Calculated properties

* MoVS4 [P-3m1]: MACE-MPA-0 (machine-learned potential) (remark: doubtful: it includes the strain energy of another functional's geometry) formation energy -0.8 eV/atom
* TaW2N3 [I4/mmm]: DFT (r2SCAN) formation energy -0.3 eV/atom
* AuHgPbP2 [Cm]: PET-MAD-S 1.6 (machine-learned potential) formation energy 0.0 eV/atom
* Pb2TeO5 [C2/c]: PW91 (remark: doubtful: it includes the strain energy of another functional's geometry) formation energy -1.2 eV/atom
* Cr2Pd3C [P4332]: DFT-PBE formation energy 0.3 eV/atom
* ordered Hg0.5Zn0.5Se [R-3m]: PET-MAD-S 1.6 (machine-learned potential) formation energy -0.3 eV/atom
* MgGe2SiO5 [P3m1]: DFT (LDA) (remark: doubtful: it includes the strain energy of another functional's geometry) formation energy -1.8 eV/atom
* CuSnO2 [P4mm]: PBE+D3(BJ) formation energy -0.8 eV/atom